Computed values

According to r²SCAN on r²SCAN+rVV10 geometries, the reaction Si-Si + NH3 → Si-NH2 + H-Si of one molecule with one Si-Si bond in a-SiC:H with 42 at.% H (modeled as Si40C44H60) (single representative site, bond length 2.33 Å, nearest neighbors 1 H, 1 C and 2 Si for the attacked Si and 3 C and 1 Si for the leaving Si, whose other bonds lie at 99°, 103° and 114° to the breaking bond) (remark: the same calculation in r2SCAN+rVV10 missed its lab check on reaction energies; the glass is a bond-switching model; other bonds change too) has a reaction energy relative to the gas-phase molecule and the pristine glass (negative = exothermic) of 1.75 eV.